DFT results

As7 Nd8 O32 Ta1 (space group P1); r²SCAN; cell volume per atom: 13.4 Å^3/atom
Pd3 Pt4 Ta1 (space group I4/mmm); r²SCAN; cell volume per atom: 15.3 Å^3/atom
Pt2In3 (space group P-3m1); r²SCAN; cell volume per atom: 20.2 Å^3/atom
As2 Cs1 Cu1 Ni12 Zn9 (space group P4/mmm); GGA-PBEsol; cell volume per atom: 13.3 Å^3/atom